Computed values

According to RPBE on r2SCAN geometries, Re on Ni's site in amorphous Ni55W45 (mean over sites) (remark: not checked against measurements; a learned potential made the glass; only 1 site gave a value; sites were chosen for an easy hop of the host's atom) has a jump barrier into an adjacent nickel vacancy of 0.38 eV.